Calculated properties

We ran r²SCAN+U on orthorhombic La₂FeO₅ (space group Pnma) and found that its zz component of the Fe electric-field-gradient tensor in its principal axis system is 6.60 ×10²¹ V/m² and its asymmetry parameter of the electric field gradient at Fe is 0.75. When triclinic Li₆Cr₂O₇ (space group P-1) is calculated with r²SCAN+U, the V/N is 8.7 Å3/atom. When rhombohedral LiCuF₂ (space group R-3m) is calculated with r²SCAN shifted to the HSE06 gap, the long-wavelength refractive index is 1.84, the ε_∞ is 3.38, the refractive index at 589 nm is 1.91, the long-wavelength birefringence is 0.308, the birefringence Δn at 589 nm is 0.373 and the Abbe number V_d is 17. We ran r²SCAN+U on SrCoPuO6 (space group P-31c) and found that its in-plane (ab) hole effective mass is 2.9 m₀ and its m_h* along c is 2.4 m₀. When tetragonal Ag₂SnF₆ (space group P4₂/mnm) is calculated with r2SCAN meta-GGA, the crystallographic density D_x is 5.05 g cm⁻³. We ran r2SCAN meta-GGA on orthorhombic Mg₆In₅Sn (space group Cmmm) and found that its intraband plasma frequency is 7.94 eV, its RMS Fermi velocity is 12.4 ×10⁵ m/s, its resistivity–mean free path product (ρλ) is 10.3 ×10⁻¹⁶ Ω m², its minimum unscreened plasma frequency is 7.67 eV, its ω_p,max is 8.28 eV and its product of bulk resistivity and mean free path (ρ_0λ) along the optimal axis is 9.74 ×10⁻¹⁶ Ω m². We ran r²SCAN+rVV10 on Ba3Al2S6 (space group C2/c) and found that its Ba 5p electron count per atom (filled states) is 6.0, its occupied Ba 5p band centre relative to the VBM is -11.92 eV, its Al 3p electron count per atom (filled states) is 1.7, its S 3p electron count per atom (filled states) is 5.1 and its occupied S 3p band centre relative to the VBM is -1.62 eV. We ran r2SCAN meta-GGA on tetragonal Nb₅Rh₄Zn (space group P4/mmm) and found that its absorption cross section per particle volume (C_abs/V) for a small sphere immersed in water, 400 to 700 nm is 10 μm²/μm³ and its absorption cross section per particle volume (C_abs/V) for a small sphere immersed in water, 700 to 1350 nm is 4.7 μm²/μm³. We ran r2SCAN meta-GGA on trigonal V₄Zn₂CN (space group P-3m1) (remark: metallic, and in good metals electrons carry most of the heat) and found that its B/G is 1.45, its longitudinal wave velocity is 7.16 km s⁻¹, its speed of sound (transverse waves) is 4.30 km s⁻¹, its Debye velocity is 4.75 km s⁻¹, its Debye temperature T_D is 623 K and its κ_min is 1.7 W/m·K. When Rh4B3 (space group R-3m) is calculated with r2SCAN meta-GGA, the Rh 4d electron count per atom (filled states) is 8.2, the E_F-referenced center of mass of the occupied Rh 4d partial DOS is -3.05 eV, the B 2p electron count per atom (filled states) is 2.3 and the E_F-referenced center of mass of the occupied B 2p partial DOS is -4.64 eV. When orthorhombic Ba₂Pd₅Ge₃ (space group Ibam) is calculated with r2SCAN meta-GGA, the zz component of the Ba electric-field-gradient tensor in its principal axis system is -4.08 ×10²¹ V/m², the asymmetry parameter of the electric field gradient at Ba is 0.93, the Ba quadrupolar coupling constant C_Q (absolute value) is 23.3 MHz and the frequency of the uppermost Ba NQR line is 13.2 MHz. We ran r2SCAN meta-GGA on hexagonal Ti₅CoSb₃ (space group P6₃/mcm) (remark: With all its spins parallel, the crystal lies 4.5 meV per spin above this order in r2SCAN, which is far less than in the model. So its spins don't follow the model, and none of these values can be relied on) and found that its magnetic transition temperature (MFA) is 295 K.